First-principles data

[HSE06 hybrid DFT] Fe on Si's site near the interface of pseudomorphic Si0.75Ge0.25 on Si(001), interface 1, 2.1 Å into Si₀.₇₅Ge₀.₂₅, 4×Si coordination (remark: one site in one model; this method missed its lab check): isotropic Fe-57 hyperfine coupling of the atom with the most spin (charge state 0) = -11.8 MHz
[HSE06 hybrid DFT] Fe on Ga's site with added H near the interface of Al2O3 on GaN(0001), depth 3.4 Å in the GaN, Ga-polar (0001) face against Al₂O₃, interface 1 (remark: one site in one model; the passivant doesn't stay bonded at the defect; its depth differs with its charge; this method missed its lab check): isotropic Fe-57 hyperfine coupling of the atom with the most spin (charge state +1) = -18.5 MHz
[HSE06 hybrid DFT] substitutional Fe on an In site near the amorphous HfO₂/amorphous In₃GaZn₂O₈ interface, interface 2, depth 0.7 Å into a-In₃GaZn₂O₈, 6 oxygen neighbors (remark: one site in one model; this method missed its lab check): isotropic Fe-57 hyperfine coupling of the atom with the most spin (charge state -1) = -25.7 MHz